Hf substituting for Ti (14-fold site) in Ti10Sn7 (P-31m) (1 in 20) was studied in r2SCAN+SOC, where its ΔE_sub equals 0.1 eV. Within r2SCAN+SOC, Se substituting for C (site 2 of 5) in Zr2Ta2MoC5 (Imm2) (1 in 15) (remark: doubtful: it includes the strain energy of another functional's geometry) is found to have a ΔE_sub of 1.0 eV. The In_Si defect in orthorhombic ZrPtSi (No. 62) (1 out of 8) was studied in TPSS (remark: doubtful: it includes the strain energy of another functional's geometry), where its ΔE_sub equals 2.3 eV. Within PET-OMat-S (machine-learned potential), the Bi_Se defect in monoclinic Ta2CrS5Se (No. 8) (1 out of 4) (remark: doubtful: it includes the strain energy of another functional's geometry) is found to have a ΔE_sub of 1.7 eV. The Se_S defect in orthorhombic Y3InS (No. 63) (1 out of 6) was studied in PET-MAD-S 1.6 (machine-learned potential), where its ΔE_sub equals 0.7 eV. The In_Sn defect in orthorhombic Y5Ga2Sn (No. 69) (1 out of 4) was studied in PET-MAD-S 1.6 (machine-learned potential), where its ΔE_sub equals 0.7 eV. The Lu_Bi defect in tetragonal bismuth oxytelluride (No. 139) (1 out of 10) was studied in r2SCAN+D3(BJ)+SOC (remark: doubtful: it includes the strain energy of another functional's geometry), where its ΔE_sub equals -5.8 eV. Within PET-MAD-S 1.6 (machine-learned potential), the Se_Bi defect (8-fold site) in orthorhombic Ba2ZnBi2 (No. 36) (1 out of 12) is found to have a ΔE_sub of -2.1 eV. The Mn_Mo defect in Chevrel-phase Mo3Te4 (1 out of 12) was studied in r²SCAN, where its ΔE_sub equals 0.6 eV. Within optB88-vdW, the Pb_Bi defect in tetragonal Pd9CuBi2 (No. 123) (1 out of 4) (remark: doubtful: it includes the strain energy of another functional's geometry) is found to have a ΔE_sub of 0.0 eV. Within PBEsol, the Ag_Pt defect in tetragonal Y2Pt2Sn (No. 127) (1 out of 12) is found to have a ΔE_sub of 1.4 eV. The Mn_Co defect (site 1 of 3) in orthorhombic Co5Ni3 (No. 65) (1 out of 20) was studied in PET-OMat-S (machine-learned potential), where its ΔE_sub equals 0.1 eV.